First-principles data

- FeAlCrO$_4$ (P4$_1$22, #91): r2SCAN density ρ 4.71 g/cc, formation energy with respect to competing phases 26 meV atom⁻¹, cohesive energy E$_c$ 5.74 eV atom⁻¹
- CaMgHf2O6 (#137): r2SCAN density ρ 7.15 g/cc, formation energy with respect to competing phases 39 meV atom⁻¹, cohesive energy E$_c$ 6.88 eV atom⁻¹
- AgGa$_{15}$O$_{16}$F$_{16}$ (P2, #3): r²SCAN+rVV10 density ρ 5.55 g/cc, formation energy with respect to competing phases 30 meV atom⁻¹, cohesive energy E$_c$ 4.59 eV atom⁻¹
- Si$_6$O$_{11}$S$_2$ (C2, #5): r2SCAN density ρ 2.21 g/cc, cohesive energy E$_c$ 6.07 eV atom⁻¹
- CsNb$_2$Ge$_2$As$_2$ (I4/mmm, #139): r²SCAN+rVV10 density ρ 6.80 g/cc, formation energy with respect to competing phases 83 meV atom⁻¹, cohesive energy E$_c$ 4.58 eV atom⁻¹, DOS at the Fermi level 0.38 per eV per atom
- V$_2$S$_3$ (P2$_1$/m, #11): r2SCAN density ρ 3.81 g/cc, formation energy with respect to competing phases 18 meV atom⁻¹, cohesive energy E$_c$ 4.86 eV atom⁻¹; vs lab value: V2S3 (monoclinic): density 4.7 g/cm³
- Zn (P6$_3$/mmc, #194): r2SCAN density ρ 7.40 g/cc, formation energy with respect to competing phases 9 meV atom⁻¹, cohesive energy E$_c$ 1.46 eV atom⁻¹, DOS at the Fermi level 0.19 per eV per atom; vs lab value: Zn (distorted hcp, P63/mmc): density 7.14 g/cm³ (298 K); Zn (hcp, P63/mmc): cohesive energy 1.35 eV per atom (0 K)
- GdHf$_6$TaO$_{16}$ (P1, #1): r2SCAN density ρ 9.77 g/cc, formation energy with respect to competing phases 41 meV atom⁻¹, cohesive energy E$_c$ 7.67 eV atom⁻¹
- Cs$_2$Zr$_3$Nb$_6$Sn$_4$C$_6$ (R$\bar{3}$, #148): r2SCAN density ρ 6.20 g/cc, formation energy with respect to competing phases 113 meV atom⁻¹, cohesive energy E$_c$ 6.07 eV atom⁻¹, DOS at the Fermi level 0.53 per eV per atom
- SnCl$_2$F$_2$ (I4$_1$/a, #88): r2SCAN density ρ 3.00 g/cc, formation energy with respect to competing phases 24 meV atom⁻¹, cohesive energy E$_c$ 3.42 eV atom⁻¹
- K7AsTeS (P63mc): r²SCAN+rVV10 density ρ 2.22 g/cc, formation energy with respect to competing phases 25 meV atom⁻¹, cohesive energy E$_c$ 2.41 eV atom⁻¹
- Zr$_2$AlN MAX phase: r²SCAN+rVV10 density ρ 5.69 g/cc, formation energy with respect to competing phases 60 meV atom⁻¹, cohesive energy E$_c$ 6.36 eV atom⁻¹, DOS at the Fermi level 0.37 per eV per atom
- CsLi$_2$Al$_3$O$_6$ (P2$_1$/m, #11), spin-paired calculation: r2SCAN density ρ 3.90 g/cc, cohesive energy E$_c$ 5.39 eV atom⁻¹
- CsHf$_8$N$_{11}$ (P$\bar{3}$m1, #164): r2SCAN density ρ 7.49 g/cc, formation energy with respect to competing phases 277 meV atom⁻¹, cohesive energy E$_c$ 6.69 eV atom⁻¹
- ScRuB$_2$ (Pnma, #62), spin-paired calculation: r2SCAN density ρ 6.22 g/cc, cohesive energy E$_c$ 6.42 eV atom⁻¹, DOS at the Fermi level 0.501 per eV per atom
- InGa$_3$Sb$_2$As$_2$ (P2$_1$, #4): r²SCAN+rVV10 density ρ 5.59 g/cc, formation energy with respect to competing phases 43 meV atom⁻¹, cohesive energy E$_c$ 3.21 eV atom⁻¹